Formula & System & Theory & Remark & Net W growth per cycle (100 °C) [atoms/nm²] & Net W growth per cycle (200 °C) [atoms/nm²] & Net W growth per cycle (300 °C) [atoms/nm²] & Net W growth per cycle (400 °C) [atoms/nm²] \\
\hline
thermal ALD of W on W(110) from W((CH3)3CN)2(N(CH3)2)2, then O3 & doses: 10 Pa for 2 s then 100 Pa for 10 s, with 5 s purges & a mean-field microkinetic model on rev-vdW-DF2 (worse than guessing on published processes) & this model missed its lab check; the growth of metal is probably false, as such processes give oxides; the model has no sink for the precursor's carbon, so any that stays limits growth; saturation is unsure, as dense layers rebuild the surface; no growth of W, with solid W17O47 favoured; that may be false, as this functional puts deposition too far uphill & 0.00 & 0.00 & 0.00 & 0.00 \\